Calculations on the gas-phase dissociation ZrCpF⁺ → ZrF + Cp⁺ with ωB97M-V//ωB97X-D3(BJ) (remark: not checked against measurements; a ground state's spin is unsure) yield a dissociation energy at 0 K of 6.94 eV.

Calculations on tetragonal (P42/nmc) HfO2 with Al on 6.25% of the cation sites and V on 6.25% of the cation sites (stress-free, one quasi-random Hf28Al2V2O64 cell) with DFT-PBEsol (remark: not checked against measurements; the tetragonal cell is distorted, and is tetragonal only on average) yield a computed energy gap (counting any defect levels) of 2.45 eV.